Computed values

Calculations on KCdSn in #194 with r2SCAN+rVV10 yield an atomic volume of 33 A^3/atom. With r2SCAN+rVV10, we obtain for Na4MgBi2 in #160 an atomic volume of 28 A^3/atom. With r2SCAN+rVV10, we obtain for Rb2PtSe2 in #71 an atomic volume of 29 A^3/atom. With r2SCAN meta-GGA, we obtain for CaMgBeN2 in #12 an atomic volume of 12 A^3/atom.